Formula; Symmetry; Case; Functional; Remark; Result; observed
Nb2Ca2O7; C2/m; under biaxial strain of +1% in the (001) plane; r²SCAN; -; calculated band gap 4.6 eV; unstrained Nb2Ca2O7 (phase not stated): band gap 4.3 eV (powder)
TiSOCl6; P-1; under biaxial strain of -1% in the (001) plane; r2SCAN+D3(BJ); -; calculated smallest direct gap 2.746 eV; -
Pt7Ge; Fm-3m; +2% uniaxial strain along [110]; r²SCAN; -; volume 15 Å³/atom; -
GeSi3C3; R3m; 5 GPa; r²SCAN; -; "lattice constant a 2.983 Å; lattice constant c 64.10 Å; density 3.890 g/cm³; mean distance to the nearest neighbour 1.905 Å; shortest distance from Ge to its first shell of neighbours 1.900 Å; longest distance from Ge to its first shell of neighbours 2.983 Å"; -
C10H5Cl2NO2; P-1; -; r2SCAN+D3(BJ); doubtful; mean electron mass 5.71 m_e; -
Ag2RuO2F4; C2/m; -; HSE; -; calculated band gap 2.0 eV; -
CHN; I4mm; at 4 GPa; optB86b-vdW; -; volume 10 Å³/atom; -
CdAu2SiSe3Te; Cm; 0.5 GPa; r²SCAN; -; volume 26 Å³/atom; -
Bi2CoLa4; P2_1/m; -; GGA-PBEsol; -; "density of states within about 0.4 eV of the Fermi level 0.857 states/eV per atom; energy relative to the I4/mmm structure 51.78 meV/atom"; -
Pd4TiSc3; I4/mmm; under biaxial strain of -2% in the (001) plane; r²SCAN; -; strain normal to the (001) plane 2.784 %; -
MgAg2SiO4; I-4; -; r²SCAN; -; "density 5.326 g/cm³; mean distance to the nearest neighbour 1.863 Å; lattice constant a 4.960 Å; lattice constant c 8.417 Å; mean distance from the Mg site to its 4 nearest neighbours 1.938 Å"; -
Ag4Pd3Mn; Immm; -; BEEF-vdW; -; "density of states within about 0.2 eV of the Fermi level 0.333 states/eV per atom; spin polarisation near the Fermi level -23.11 %; largest spin moment on one atom 4.084 μB"; -